DFT results

- EtOH adsorbed on α-quartz SiO2(0001) with 9.7 geminal silanols per nm², coverage 0.70 per nm², intact: ωB97M-V//r2SCAN+rVV10 (remark: the same calculation in r2SCAN+rVV10 missed its lab check) ΔE_ads (negative means binding) -0.61 eV
- (2,4-dimethylpentadienyl)(ethylcyclopentadienyl)ruthenium adsorbed on amorphous HfO2 with 6.7 OH per nm², coverage 0.84 per nm², intact: r2SCAN+rVV10 (remark: not checked against measurements; one small patch, and a learned potential made the glass) ΔE_ads (negative means binding) -1.43 eV
- MoO2Cl2/Si(111):Cl, with each top-layer Si bonded to a single Cl, coverage 0.87 per nm², intact: ωB97M-V//r2SCAN+rVV10 (remark: not checked against measurements) ΔE_ads (negative means binding) -0.34 eV
- hexafluorobutadiene adsorbed on bare Ru(0001), coverage 0.99 per nm², intact: r2SCAN+rVV10 (remark: this method missed its lab check) ΔE_ads (negative means binding) -3.10 eV
- SiMe3(NMe2) adsorbed on amorphous Al2O3 with 7.2 OH per nm², coverage 0.90 per nm², intact: HSE06-D3//r2SCAN+rVV10 (remark: not checked against measurements; one small patch, and a learned potential made the glass; the surface is metastable, as it has a lower form) ΔE_ads (negative means binding) -1.15 eV
- CO2 adsorbed on fluorinated β-Ga2O3(010) with 2.9 terminal and 8.7 bridging F per nm², coverage 0.73 per nm², intact: HSE06-D3//r2SCAN+rVV10 (remark: not checked against measurements; the surface is metastable, as it has a lower form) ΔE_ads (negative means binding) -0.53 eV
- O3 adsorbed on hydroxylated hexagonal La2O3(0001) with 10.0 OH per nm², coverage 0.83 per nm², intact: ωB97M-V//r2SCAN+rVV10 (remark: not checked against measurements; one of several forms of this termination; the surface is metastable, as it has a lower form) ΔE_ads (negative means binding) -1.29 eV